Compound	Symmetry	Theory	Remark	Energy of mixing from PbS and PbSe in the P63/mmc structure [meV/atom]
Pb$_{6}$SeS$_{5}$	P$\bar{6}$2m	DFT-r2SCAN	doubtful: the cell and its end members may not have kept one structure	3.207